{"formula": "GaIn2YN4", "sg": "I4/mmm, #139", "xc": "PBEsol", "theoretical density [g/cm3]": 7.483, "average nearest-neighbor distance [Å]": 2.157, "unit-cell edge length a [Å]": 4.723, "lattice parameter c [Å]": 8.841, "average distance from the In site to its 6 nearest neighbors [Å]": 2.316}